According to optB88-vdW//rev-vdW-DF2, HCN(a) → CH(a) + N(a) on the Al-terminated (101̄1) face of Ni₂Al₃ (remark: not checked against measurements) has a reaction energy with each species adsorbed separately of -1.95 eV.
At the r²SCAN+rVV10//rev-vdW-DF2 level, the reaction ZrHCpCl2* → ZrCpCl2* + H* on Al-terminated D023-ZrAl3(110) (remark: this method puts whole depositions too far uphill) shows a reaction energy with each species adsorbed separately of 0.20 eV.
According to RPBE//r²SCAN+rVV10, the etch step (*O)3SiF + HF(g) + NH3(g) → (*O)2SiF2 + *OH + NH3(g) (HF breaking the Si-O back bond, with NH3 as the proton's relay) on α-cristobalite SiO2(101) with 4.9 single silanols per nm² (1.63 nm² cell) (remark: not checked against measurements) has an energy of the separated products relative to the separated reactants of 0.43 eV, a ΔE_rxn (separated reactants → separated products, most favourable site found) of -0.07 eV and a final-state energy before desorption, relative to the separated reactants of 0.28 eV.
According to r²SCAN+rVV10, the etch step (*Ge)GeF3 + HF(g) → *GeH + GeF4(g) (HF breaking the last Ge-Ge back bond; once the site has reacted with 2 F2) on Ge(110) surface with each topmost Ge atom bonded to one F atom (1.36 nm² cell) (remark: not checked against measurements; may include the relief of strain in an etched pit; other bonds change too) has an E_rxn (non-interacting products minus non-interacting reactants) of -0.04 eV, an adsorbed product complex energy with respect to the isolated reactants of -0.59 eV and an E_des of the gaseous product of 0.55 eV.
According to r²SCAN+rVV10//rev-vdW-DF2, the reaction Hf(CH3O)(MeCp)2(CH3)(NH2)* → Hf(CH3O)(MeCp)2(CH3)(NH)* + H* on Hf/N-terminated HfN(100) (remark: this method puts whole depositions too far uphill) has a reaction energy with each species adsorbed separately of -0.34 eV.
At the rev-vdW-DF2 level, SiF(CH₃)₃(ads) → Si(CH₃)₃(ads) + F(ads) on the Pt(111) surface (remark: not checked against measurements) shows a reaction energy with each species adsorbed separately of 1.03 eV.
At the RPBE//rev-vdW-DF2 level, the reaction Ir(MeCp)(chd)* → Ir(chd)* + (MeCp)* on Ir(100) (chd: 1,3-cyclohexadiene) (remark: this method puts whole depositions too far uphill; an adsorbate's ring lies on the surface, and has nearly left its metal) shows a reaction energy with each species adsorbed separately of -1.43 eV.
At the rev-vdW-DF2 level, Si₃H₈* + F* → SiH₃SiH₂SiH₂* + HF* on Si-terminated tetragonal WSi₂(112) at a precoverage of 14.5 F/nm² (1.24 nm² cell) (remark: not checked against measurements; the surface itself rearranges; the layer rearranges into a lower form than its reference; the layer rearranges into a higher form than its reference, and a lower one may exist; the layer has a lower arrangement that the search missed; may include a further rebuilding of the surface) shows a reaction energy with each species adsorbed separately of 0.10 eV.
According to ωB97M-V//r²SCAN+rVV10, the etch step *TiF2 + *O + HF(g) + H2O(g) → *TiF2-F + *O-H + H2O(g) (HF splitting its H-F bond over TiF2 and O, with H2O as the proton's relay) on rutile TiO₂(110) after surface fluorination to a terminal F coverage of 5.2/nm² and a bridging F coverage of 5.2/nm² (at a site where one Ti atom starts bonded to O at 1.86, O at 1.90, O at 1.90, O at 2.02, F at 1.97, F at 1.97 Å, 1.15 nm² cell) (remark: not checked against measurements; an adsorbed atom ends beneath the surface; other bonds change too; sensitive to the slab's thickness; the surface is metastable, as it has a lower form) has a ΔE_rxn (separated reactants → separated products, most favourable site found) of -1.05 eV.
According to RPBE//r²SCAN+rVV10, the reaction CH2* → CH* + H* (decomposition of an adsorbed fragment; the group's H moves to a surface Ge atom that is bonded to its site) bridging neighbouring atoms of two dimers in one row (Si and Si) on otherwise clean Si0.5Ge0.5(001)-2×1, strained to the lattice of Si (−2.0%) (2.36 nm² cell) (remark: not checked against measurements; a state with two lone dangling bonds may have a lower, spin-polarized form; may include a dimer's change of tilt; one random arrangement of the alloy; other bonds change too; the path was followed in a higher electronic state) has a reaction energy ΔE of 0.95 eV.
According to rev-vdW-DF2, N₂O* → N₂* + O* on EtCp-precovered Rh(111) (1.9 EtCp/nm²) (1.57 nm² cell) (remark: not checked against measurements) has a reaction energy with each species adsorbed separately of -2.23 eV.
At the rev-vdW-DF2 on r²SCAN+rVV10 geometries level, the reaction Zr-O + HBr → Zr-Br + H-O of one molecule with one Zr-O bond in a-ZrO₂ (at one 2.38 Å bond picked as typical, with the attacked Zr bonded to 6 O, and the leaving O to 4 Zr at angles of 86°, 92° and 92° to the bond) (remark: the same calculation in r2SCAN+rVV10 missed its lab check on reaction energies; a learned potential made the glass; other bonds change too; the search is unsure in glasses with a metal; the molecule falls apart with no barrier) shows a ΔE_rxn (vs. free molecule + empty glass, negative = favourable) of 1.92 eV.
At the optB88-vdW//rev-vdW-DF2 level, the reaction BH3* → BH2* + H* on Ru(10-15) precovered with 11.8 B per nm² (1.35 nm² cell) (remark: not checked against measurements) shows a reaction energy with each species adsorbed separately of -0.19 eV.
According to r²SCAN+rVV10//rev-vdW-DF2, the reaction Cu(hfac)2* + O* → Cu(hfac)* + CF3C(O)2CHC(CF3)O* on Cu(111) (hfac: hexafluoroacetylacetonate) (remark: this method puts whole depositions too far uphill) has a reaction energy with each species adsorbed separately of -0.22 eV.
According to r²SCAN+rVV10, the etch step *OH + *OH → *O + H2O(g) (H2O forming from OH and a neighbouring OH; once the site has reacted with 2 HF) on bixbyite-structured In₂O₃ (111) surface without adsorbates (1.78 nm² cell) (remark: not checked against measurements; other bonds change too; the initial surface may have a lower form) has a reaction energy (to the separated products, at the best site found) of 1.90 eV.
According to PBE0-D3(BJ) on r²SCAN+rVV10 geometries, the reaction P-O + H2S → P-SH + H-O of one molecule with one P-O bond in borophosphosilicate glass with three B and two P to 14 Si (modelled as Si28B6P4O75) (at one 1.58 Å bond picked for a low transition state, with the attacked P bonded to 4 O, and the leaving O to 1 P and 1 Si at an angle of 131° to the bond) (remark: the same calculation in r2SCAN+rVV10 missed its lab check on reaction energies; the glass is a bond-switching model) has a ΔE_rxn (vs. free molecule + empty glass, negative = favourable) of -0.05 eV.
According to optB88-vdW//rev-vdW-DF2, the reaction MoO(OH)Br2* + H* → MoOBr2* + H2O* on Si-terminated Mo5Si3(110) (remark: this method puts whole depositions too far uphill) has a reaction energy with each species adsorbed separately of 0.92 eV.
At the optB88-vdW//rev-vdW-DF2 level, the NH₃* + I* → NH₂* + HI* reaction on the θ phase of CuAl₂, (101) surface, Al/Cu-terminated (remark: not checked against measurements) shows a reaction energy with each species adsorbed separately of 1.29 eV.
According to r²SCAN+rVV10, the etch step (*Si)2(*SiH)Si(OH) + OH(g) → Si-O-Si, with the radical bridging the two atoms whose bond has parted (OH• breaking the Si-Si back bond) on Si(100)-(2×1) passivated with one H per dimer atom (two per dimer) (1.18 nm² cell) (remark: not checked against measurements) has a product energy with respect to the separated reactants of -2.38 eV.
According to r²SCAN+rVV10, the reaction O-H* + O-W(NtBu)2(NMe2)* → (O)2W(NtBu)2* + HNMe2 (later ligand exchange; following O-H* + W(NtBu)2(NMe2)2 → O-W(NtBu)2(NMe2)* + HNMe2; the grafted W is bonded to one O and two OH of the surface) on hydroxylated α-Al2O3(0001), with 15.3 bridging OH per nm² (1.37 nm² cell) (remark: not checked against measurements) has a reaction energy to the separated products, at the best site found of 0.91 eV and a reaction energy to the adsorbed products, before desorption of -0.02 eV.
According to optB88-vdW//rev-vdW-DF2, CH₂CNH* dissociation to CH₂CN* and H* on NiSi(010) with mixed Ni/Si termination (indexed with b < a < c) (remark: not checked against measurements) has a reaction energy with each species adsorbed separately of 0.33 eV.
According to RPBE//rev-vdW-DF2, the reaction C2H6* → C2H5* + H* on Si/Ti-terminated C54-TiSi2(131) (axes a < b < c) (remark: not checked against measurements) has a reaction energy with each species adsorbed separately of 0.53 eV.
According to HSE06-D3(BJ)//r²SCAN+rVV10, the etch step *NH + HCl(g) → Cl (held as an anion, near the surface but with no covalent bond to it) + *NH-H (HCl splitting its H-Cl bond) on AlN(101̄0) with each topmost Al capped by one NH₂ and each topmost N by one H (0.93 nm² cell) (remark: not checked against measurements; other bonds change too) has an energy of reaction (infinitely separated reactants to product) of -1.58 eV.
According to optB88-vdW//rev-vdW-DF2, SiH₂Cl₂(ads) → SiH₂Cl(ads) + Cl(ads) on Ni-terminated δ-Ni₂Si(100) (axes b < a < c), Si-precovered at 13.4 nm⁻² (1.05 nm² cell) (remark: not checked against measurements; the surface itself rearranges) has a reaction energy with each species adsorbed separately of -1.27 eV.